Compound & Space group & Case & Functional & Remark & Effective E$_{f}$ of the defect in stoichiometric material at low T [eV] \\
\hline
Al$_{2}$Sc & No. 227 & one added atom of scandium, in an Al site, the original Al pushed off it & r2SCAN + dilute-defect thermodynamics & not checked against measurements & 4.74 \\